formula & case & functional & remark & result \\
\hline
β-Si3N4(0001) with surface densities of 6.0 nm⁻² for NH2 and 6.0 nm⁻² for NH & band of the symmetric N-H stretch of NH2 bonded to Hf (3 modes per cell) at the reacting site before the step N-H* + N-Hf(NH2)3* → (N)2Hf(NH2)2* + NH3 (earlier: HfCl4 binds at N-H and loses Cl as HCl, then NH3 replaces the grafted group's Cl with NH2, releasing HCl (three times)), in-plane cell area of 1.5 nm² & r²SCAN+rVV10 & such values missed their lab check in r2SCAN+rVV10 & lowest harmonic normal-mode frequency within the band 3467 cm^-1; harmonic frequency ω of the band's highest-frequency mode 3486 cm^-1 \\
hydroxylated (101) face of α-cristobalite SiO2 with 4.9 OH nm⁻² present as single silanols & band of the bend of OH bonded to Si (mixed with the Si-O stretch of OH bonded to Si; motion of the slab's own bonds; 3 modes per cell) at the reacting site after the step O-H* + HfBr4 → O-HfBr3* + HBr, in-plane cell area of 1.6 nm² & r²SCAN+rVV10 & such values missed their lab check in r2SCAN+rVV10; the product may have lower forms; less sure, as it couples to atoms that were held & lowest harmonic normal-mode frequency within the band 863 cm^-1; harmonic frequency ω of the band's highest-frequency mode 896 cm^-1; harmonic infrared absorption frequency for surface-normal polarisation 886 cm^-1; harmonic IR band position for light polarized parallel to the surface 873 cm^-1 \\